DFT results

Q: What does SG4 give for neutral antisite Ti on the Mo sublattice (TiMo) in AlMoTiN (space group P-3m1, #164) (32-atom cell)?
A: The DOS within ~0.4 eV of E$_F$ is 0.534 states/eV per atom.

Q: What does HSEsol give for Pb at the Ti position (PbTi) in Ti$_2$HfN (space group Cmmm, #65) (1 in 18)?
A: The DOS within ~0.4 eV of E$_F$ is 0.374 states/eV per atom.

Task: estimate the SOGGA11 result for a neutral V vacancy in VFe2Pt9 (space group P4/mmm) (48-atom cell).
Answer: DOS within ~0.4 eV of E$_F$ 1.136 states/eV per atom, DOS spin polarization near E$_F$ -22.94 %, total spin moment m$_s$ of the cell 35.86 μB and maximum spin magnetic moment on a single atom 3.307 μB

Q: What does r²SCAN give for Si at the C position (SiC) (next to 2 Ta and 4 Ti) in Ta$_3$Ti$_5$C$_4$ (space group Cm, #8) (1 in 8)?
A: The DOS within ~0.4 eV of E$_F$ is 0.610 states/eV per atom.

Q: What does LDA give for O at the F position (OF) in AgPtF$_6$ (space group P-31c, #163) (8.33% O)?
A: The DOS within ~0.4 eV of E$_F$ is 0.682 states/eV per atom.

Q: What does GGA-PBEsol give for a neutral C monovacancy (VC) (site 1 of 2) in Al$_3$Ti$_2$Hf$_4$C$_3$ (space group C2/c, #15) (24-atom cell)?
A: The DOS within ~0.4 eV of E$_F$ is 0.469 states/eV per atom.

Task: estimate the LDA result for RuTa$_2$ (space group Fmmm, #69) (remark: doubtful: the average over energy may be far from the value at the Fermi level itself, and can even change the other way).
Answer: DOS within ~0.4 eV of E$_F$ 0.776 states/eV per atom

Task: estimate the r²SCAN+rVV10 result for AgPt$_3$ (space group P-6m2, #187).
Answer: DOS within ~0.4 eV of E$_F$ 1.039 states/eV per atom

Q: What does r²SCAN give for V$_2$WNbS$_8$ (space group Imm2, #44)?
A: The DOS within ~0.4 eV of E$_F$ is 0.325 states/eV per atom, the DOS spin polarization near E$_F$ is -8.70 % and the maximum spin magnetic moment on a single atom is 0.991 μB.

Q: What does WC give for NiRuSc$_2$ (space group Fm-3m, #225)?
A: The DOS within ~0.4 eV of E$_F$ is 0.461 states/eV per atom.

Q: What does GGA-PBEsol give for S at the N position (SN) (site 1 of 2) in In$_4$N$_2$PAs (space group P1, #1) (1 in 8)?
A: The DOS within ~0.4 eV of E$_F$ is 0.131 states/eV per atom.

Q: What does r²SCAN give for a neutral As vacancy in MgNi4As2 (space group P42/mnm) (28-atom cell)?
A: The DOS within ~0.4 eV of E$_F$ is 0.610 states/eV per atom.

Task: estimate the optPBE-vdW result for GaBa (space group I4/mmm, #139) (remark: doubtful: the cells may differ in a second way, such as a distortion that only some of them made, so their differences needn't come from the stated change).
Answer: DOS within ~0.4 eV of E$_F$ 0.762 states/eV per atom

Task: estimate the r²SCAN+D3(BJ)-ATM result for Ga$_4$V$_2$Sc (space group I4/mmm, #139).
Answer: DOS within ~0.4 eV of E$_F$ 0.499 states/eV per atom

Q: What does v2-sregTM give for Pu2Ir3Rh3B4 (space group P6/mmm)?
A: The DOS within ~0.4 eV of E$_F$ is 0.757 states/eV per atom, the DOS spin polarization near E$_F$ is 66.21 % and the maximum spin magnetic moment on a single atom is 5.246 μB.

Q: What does GGA-PBEsol give for O at the F position (OF) (site 2 of 2) in AgRbF$_3$ (space group I4/mcm, #140) (4.17% O)?
A: The DOS within ~0.4 eV of E$_F$ is 0.353 states/eV per atom.

Task: estimate the AM05 result for BiPdSe (space group P2$_1$3, #198).
Answer: DOS within ~0.4 eV of E$_F$ 0.420 states/eV per atom

Task: estimate the GGA-PBEsol result for a neutral Ge monovacancy (VGe) in Al$_3$RhLa$_3$Ge$_2$ (space group P31m, #157) (27-atom cell).
Answer: DOS within ~0.4 eV of E$_F$ 0.555 states/eV per atom

Q: What does WC give for Mo substituting for Ti (site 5 of 5) in HfTi5NbN7 (space group Imm2) (20% Mo)?
A: The DOS within ~0.4 eV of E$_F$ is 0.411 states/eV per atom.

Q: What does GGA-PBEsol give for Ga$_4$InPt$_3$La$_2$ (space group P-4m2, #115)?
A: The DOS within ~0.4 eV of E$_F$ is 0.566 states/eV per atom.

Task: estimate the GGA-PBEsol result for W at the Mo position (W$_{Mo}$) in MoVSb$_4$ (space group Cm, #8) (1 in 6).
Answer: DOS within ~0.4 eV of E$_F$ 0.523 states/eV per atom

Q: What does HSE give for Zn at the Fe position (ZnFe) in FeB (iron monoboride) (space group Cmcm, #63) (1 in 12) (remark: doubtful: it relaxed to a cell whose proportions differ from the given one's by over 8%)?
A: The DOS within ~0.4 eV of E$_F$ is 0.211 states/eV per atom, the DOS spin polarization near E$_F$ is -33.44 %, the total spin moment m$_s$ of the cell is 31.39 μB and the maximum spin magnetic moment on a single atom is 3.072 μB.

Q: What does GGA-PBEsol give for neutral antisite W on the Nb sublattice (WNb) (site 3 of 3) in W$_2$Nb$_3$TaC$_3$ (space group P3m1, #156) (36-atom cell)?
A: The DOS within ~0.4 eV of E$_F$ is 0.381 states/eV per atom.

Q: What does GGA-PBEsol give for Mo$_4$Ta$_4$Si$_4$BC$_{11}$ (space group P3m1, #156)?
A: The DOS within ~0.4 eV of E$_F$ is 0.433 states/eV per atom.